Computed values

According to DFT-r2SCAN, orthorhombic LaN (lanthanum mononitride) (Pmmn) has an electron effective mass along b of 0.26 m0, an a-axis electron effective mass of 0.37 m0 and an effective electron mass in the c direction of 0.80 m0.
At the DFT-r2SCAN level, orthorhombic Ce₂O₉P₂ (Cmce) shows an a-axis electron effective mass of 27 m0.
At the r²SCAN+U level, orthorhombic iron scandium osmium oxide (Fe₂ScOsO₈) (Cmmm) shows an effective electron mass in the c direction of 0.80 m0, an electron effective mass along b of 1.3 m0 and an a-axis electron effective mass of 2.5 m0.
According to DFT-r2SCAN, orthorhombic GaCu₂DySr₂O₇ (Ima2) has an effective electron mass in the c direction of 0.70 m0, an electron effective mass along b of 0.70 m0 and an a-axis electron effective mass of 44 m0.
At the DFT-r2SCAN level, monoclinic BaTeF₆ (P2₁/c) shows a m_e* at 8° from c of 1.5 m0, an electron effective mass m* along a direction tilted 8° from the reciprocal axis a* of 4.8 m0 and an electron effective mass along b of 9.9 m0.
At the DFT-r2SCAN level, monoclinic rubidium iron hydride (RbFeH₄) (C2/m) shows an effective electron mass in the c direction of 0.65 m0 and an effective mass of electrons normal to the (100) plane of 37 m0.
At the r²SCAN+rVV10 level, rhombohedral potassium gallium aluminum bromide (KGaAl₂Br₈) (R3̄) shows a m_e* in the ab plane of 0.44 m0 and an effective electron mass in the c direction of 0.92 m0.
At the r²SCAN+rVV10 level, orthorhombic PdK₂P₂S₆ (Pnma) shows an a-axis electron effective mass of 2.7 m0, an electron effective mass along b of 3.0 m0 and an effective electron mass in the c direction of 6.9 m0.
According to r²SCAN+rVV10, Ba4SnAs4 (P42/nmc) has a m_e* in the ab plane of 0.55 m0 and an effective electron mass in the c direction of 2.3 m0.
At the r²SCAN+rVV10 level, monoclinic LaSe₂ (lanthanum diselenide) (P2₁/c) shows an electron effective mass along b of 0.36 m0, an electron mass 2° off the ab-plane normal of 0.36 m0 and an electron mass 2° off the a-axis of 0.61 m0.
According to DFT-r2SCAN, K3NaP2O6F2 (P-3m1) has a m_e* in the ab plane of 0.57 m0 and an effective electron mass in the c direction of 0.47 m0.
According to DFT-r2SCAN, Ca3CdS4 (P4/mmm) has a m_e* in the ab plane of 0.37 m0 and an effective electron mass in the c direction of 0.34 m0.
According to DFT-r2SCAN, triclinic AgBi₆O₂₀P₄ (P1̄) has an electron mass 11° off the a-axis of 6.3 m0 and a m_e* at 11° from c of 15 m0.
According to DFT-r2SCAN, orthorhombic thallium calcium oxide (Tl₂Ca₂O₅) (Cmc2₁) has an effective electron mass in the c direction of 0.28 m0, an electron effective mass along b of 0.41 m0 and an a-axis electron effective mass of 0.43 m0.
At the DFT-r2SCAN level, Ba2As6O11 (P-1) shows an electron effective mass m* along a direction tilted 9° from the reciprocal axis a* of 1.7 m0, a m_e* at 2° from c of 4.8 m0 and an effective mass of electrons normal to the (010) plane of 49 m0.
At the r²SCAN+rVV10 level, GaAsS4 (P21/c) shows an electron effective mass along b of 0.93 m0, an electron mass 12° off the a-axis of 1.1 m0 and an electron mass 12° off the ab-plane normal of 1.3 m0.